Calculated properties

At the one-shot HSE06 on r2SCAN+rVV10 orbitals and geometries level, a free-standing (0001) film of 6 cation layers cut from hexagonal (P-3m1) La2O3 (indexed on a 3.9 × 3.9 × 6.1 Å cell, 2×2 cell, bare, doped with 2 Sr for La and 1 O vacancy per 53 Å² cell, dopants in the second cation layer) (remark: the same calculation in r2SCAN+rVV10 missed its lab check) shows a segregation energy from the film center, negative if favorable of -0.003 eV per Sr.